DFT results

MgO (space group Fm-3m), Tc on Mg's site, charge +2, spin 3/2, about Oh symmetry | hybrid DFT (HSE06) | net spin on all the Mg atoms: 0.02 electrons | net spin on all the O atoms: 0.60 electrons | net spin on all the Tc atoms: 2.38 electrons
α-quartz SiO2 (space group P3221), Mg on Si's site next to S on O's site, charge -1, spin 1/2, about C1 symmetry | hybrid DFT (HSE06) | net spin on all the Mg atoms: 0.00 electrons | net spin on all the O atoms: 0.20 electrons | net spin on all the S atoms: 0.78 electrons | net spin on all the Si atoms: 0.02 electrons